First-principles data

With ωB97M-V//r²SCAN+rVV10, we obtain for the reaction Zr* + CH3CN(g) → Zr(CH3CN)* at the added Zr atom (originally bonded to 6 F) on β-ZrF4(100) with one additional formula unit of ZrF4 (1.54 nm² cell) (remark: not checked against measurements) an energy change on ligand uptake of -1.44 eV.
With PBE0-D3(BJ) on r²SCAN+rVV10 geometries, we obtain for the reaction Si-H + CH3OH → Si-OCH3 + H2 of one molecule with one Si-H bond in hydrogenated a-Si containing 10 atomic percent hydrogen (represented by H12Si108) (at one 1.5 Å bond picked as typical, with the attacked Si bonded to H at 1.50, Si at 2.33, Si at 2.35 and Si at 2.48 Å, and the leaving H to 1 Si) (remark: a learned potential made the glass) a calculated supercell bandgap at the Γ point prior to insertion of the molecule of 2.23 eV, a calculated supercell band gap at Γ with the unreacted molecule nearby of 2.23 eV and a calculated band gap Eg of the simulation cell (Γ point, product) of 2.22 eV.
Calculations on the reaction Ir(CH2CHCH2)(CO)3* → Ir(CH2CHCH2)(CO)2* + CO* on Ir(100) with harmonic transition-state theory on rev-vdW-DF2 (remark: this method missed its lab check on barriers; it probably has a faster way to split) yield a lg(k_fwd/s⁻¹) at 200 °C of 12.3, a lg(k_fwd/s⁻¹) at 300 °C of 12.4, a lg(k_fwd/s⁻¹) at 400 °C of 12.5, a log10 of the reverse rate constant in s⁻¹ at 300 °C, per site at unit coverages of 7.5 and a log10 of the reaction probability per gas-surface collision at 300 °C of 0.0.
Calculations on the reaction N(surface) + 3/2 Cl2(g) → 3 Cl(surface) + 1/2 N2(g) on VN(100), initially unterminated, after 3.0 N/nm² were exchanged for 3 Cl each (0.67 nm² cell) with rev-vdW-DF2//r²SCAN+rVV10 (remark: not checked against measurements; a rebuilt layer, which a real surface needn't reach; its electronic state is in doubt) yield a ΔEr averaged over coverage from 0 to this value of -4.06 eV.
With r²SCAN-D4/SMD//B3LYP-D4, we obtain for the breaking of the silicon-silicon bond in SiH(SiH3)2-SiH3 (a molecular model of silicon) by the OH⁻ ion in water (1 further explicit water, etchant at 1 mol/L, associative path) (remark: this method missed its lab check; with so few waters the separated reactants lie too high, so the etchant seems too reactive) a Gibbs free energy of the reactant complex relative to the separated reactants at 25 °C of 26.4 kJ/mol, a Gibbs free energy of the first transition state (Si-O bond formation) relative to the separated reactants at 25 °C of 33.8 kJ/mol, a ΔG(INT1, adduct) at 25 °C relative to separated reactants of 9.9 kJ/mol, a ΔG(TS2, Si–Si cleavage) vs. separated reactants at 25 °C of 23.1 kJ/mol, a ΔG(separated reactants → Int2) at 25 °C, with the bond cleaved and a new substituent on the central atom of 17.4 kJ/mol and a free energy of the H-transfer transition state TS3 relative to the isolated reactants at 25 °C of 10.9 kJ/mol.
Calculations on an O atom (bonded to 1 In, 1 Ga and 2 Zn; 2.95 Å from the defect) at an O vacancy holding one H (charge -1; as H on metal; the missing O was bonded to 2 In and 1 Ga; nearest metals Zn at 1.6 Å, Ga at 1.7 Å, In at 2.3 Å, In at 2.5 Å and In at 3.7 Å) in amorphous oxide with a metal composition of In:Ga:Zn = 1:2:1 with DFT (r2SCAN) (remark: such values missed their lab check; a learned potential made the glass; metals trap two of the electrons, and in HSE06 such forms are almost never as stable as charge +1) yield an oxygen-17 quadrupolar coupling C_Q of 2.87 MHz and an electric-field-gradient (EFG) asymmetry η of 0.21.
With TASK, we obtain for interstitial H near the interface of Al2O3 on Al0.25Ga0.75N(0001) (4.8 Å into the amorphous Al2O3 from interface 1, the Ga face, (0001), of Al0.25Ga0.75N against Al2O3, bonded to 1 O at charge +1, bonded to 1 Al at charge -1) (remark: one site in one model; the H stays a proton, with its electrons on the stack's own atoms; the same calculation in HSE06 missed its lab check) a U_eff (q = 0) of -3.35 eV.
With PBE0-D3(BJ)//ωB97X-D3(BJ), we obtain for the reactant complex of the gas-phase abstraction IrCl(CO)3 + CH3 → Ir(CO)3 + CH3Cl (doublet) (remark: not checked against measurements; strong spin-orbit coupling is left out) a relative enthalpy at 298 K (vs. separated reactants) of -83.2 kJ/mol.